protolytic ligand exchange V(N(CH3)2)4 + HCOOH → V(N(CH3)2)3(HCOO) + HN(CH3)2 in the gas phase; ωB97X-D3(BJ); newly formed V–O bond distance in product 1 2.01 Å; V-O Mayer BO (bond formed, product 1) 0.94; Hirshfeld charge of V in the first product 0.44 e; H–N internuclear separation for the new bond in the second-listed product 1.01 Å; Mayer bond order of the new H-N bond in the second product 0.98